DFT results

DFT-PBEsol predicts that Sc substituting for W (site 2 of 2) in TiW2NbO8 (space group Pmm2) (1 in 4) has a lattice constant a of 4.015 Å, a lattice constant b of 6.345 Å, a lattice constant c of 8.269 Å, a mean distance from the doped site to its 5 nearest neighbours of 2.006 Å and a change in volume per atom of 1.283 %.
DFT-HSE06 gives the Mg₃La₃PdAu₂ (101̄0) surface (space group P6̄2m, no. 189) (film thickness 6.7 Å) a computed band gap of 0.0 eV.
DFT-r2SCAN gives SnSi₃C (space group Imm2, no. 44) a lattice constant a of 3.699 Å, a lattice constant b of 3.752 Å and a lattice constant c of 26.47 Å.
DFT-r2SCAN gives a neutral Cu-on-Fe antisite in CuMnFe4O8 (space group F-43m) (28-atom cell, from the pure elements) (remark: doubtful) a defect formation energy of 2.0 eV.
HSE06+D3 predicts that HfSeH₂ (space group R3̄m, no. 166) has a computed band gap of 1.3 eV.
DFT-HSE06 gives the Co₄NiCu (112̄0) surface (space group P3m1, no. 156) (film thickness 4.9 Å) (remark: doubtful: it includes the strain energy of another functional's geometry) a surface energy of 1.7 J/m2.
DFT-r2SCAN predicts that the In_Si defect (site 2 of 2) in Hf₃Si₃N₈ (space group C2, no. 5) (1/6 substitution) has a lattice constant a of 9.673 Å, a lattice constant b of 7.304 Å, a lattice constant c of 6.625 Å, a mean distance from the doped site to its 4 nearest neighbours of 2.214 Å and a change in volume per atom of 4.529 %.
DFT (LDA) gives a neutral As vacancy (site 3 of 3) in Al6PAs5 (space group C2) (48-atom cell, from the pure elements) (remark: doubtful: it includes the strain energy of another functional's geometry) a defect formation energy of 4.1 eV.
DFT-r2SCAN gives the LuCuAl (101̄0) surface (space group P6̄2m, no. 189) (film thickness 6.0 Å) a mean distance to the nearest neighbour of 2.632 Å, a distance between the film's outermost nuclei of 4.789 Å and a shortest distance between two atoms of 2.505 Å.
r²SCAN+rVV10 gives the (11-20) surface of Pd2AgCuIn (space group R3m) (8.7 Å film) (remark: doubtful: the cells may differ in a second way, such as a distortion that only some of them made, so their differences needn't come from the stated change) a work function of 4.4 eV.
DFT-HSE06 gives the Al_Ga defect (8-fold site) in MgNi₄Ga₃ (space group R3̄m, no. 166) (1/12 substitution) a substitution energy of -0.5 eV.
r²SCAN+D3(BJ)-ATM gives the neutral V_Ba defect (site 1 of 3) in Ba₅LaO₆ (space group C2/m, no. 12) (pure-element reservoirs, 36-atom supercell) (remark: doubtful: it includes the strain energy of another functional's geometry) a defect formation energy of 1.1 eV.
SevenNet-0 (machine-learned potential) predicts that Hf₃Co₂Ga₄ (space group P6̄, no. 174) (remark: doubtful: it relaxed to a cell whose proportions differ from the given one's by over 8%) has an energy of formation of -0.5 eV/atom.
optB88-vdW predicts that Pd₅AuIn₆ (space group P2/m, no. 10) (remark: doubtful: it includes the strain energy of another functional's geometry) has an energy of formation of -0.3 eV/atom.
DFT-HSE06 predicts that a neutral Mg vacancy in Mg2MnSe3 (space group Cm) (30-atom cell) (remark: not the ground state) has a computed widest gap near the Fermi level of 2.185 eV, a net spin moment of the cell of 23 μB and a largest spin moment on one atom of 4.448 μB.
PET-OMat-S (machine-learned potential) gives the ScAlN₂ (112̄0) surface (space group P3m1, no. 156) (film thickness 5.0 Å) a surface energy of 1.6 J/m2.